Computed values

crystal & space group & system & method & result \\
\hline
silver gold telluride (AgAuTe4) & P2/c, #13 & - & r2SCAN+rVV10 & formation energy -0.08 eV/atom \\
AgGa2AsSe2 & I-4m2 & - & HSE06 with spin-orbit coupling & band gap with spin-orbit coupling in HSE06 0.82 eV; spin splitting at the valence edge in HSE06 0.000 meV; linear coefficient of the valence edge's spin splitting in HSE06 0.01 eV Å; share of Rashba's pattern in the valence edge's spins in HSE06 0.00 %; spin splitting at the conduction edge in HSE06 0.000 meV; linear coefficient of the conduction edge's spin splitting in HSE06 0.11 eV Å \\
yttrium indium oxide (Y4In2O) & I4/mmm, #139 & (001) surface plane & r2SCAN & surface energy 0.75 J/m2 \\
ordered Hg0.75Zn0.25Se & I-42m, #121 & - & r2SCAN+rVV10 & shear modulus 16 GPa; Young's modulus 43 GPa \\
BPSi2 & I-42d, #122 & - & the study of doping limits (r2SCAN, against HSE06's band edges) & n-type doping limit below the conduction-band bottom -0.868 eV; p-type doping limit above the valence-band top 0.12 eV \\
ZrPd6Zn intermetallic & P4/mmm, #123 & - & r2SCAN & volume 15.3 Å³/atom \\
iron aluminum germanide (Fe3Al2Ge) & P63/mmc, #194 & double counting: fixed, kelvin: 600 & r2SCAN+DMFT at 600 K with a fixed double counting, paramagnetic & paramagnet's gap by DMFT 0.0 eV \\
Pd4Zn & R-3m & - & r2SCAN & shear modulus 58 GPa; Young's modulus 155 GPa \\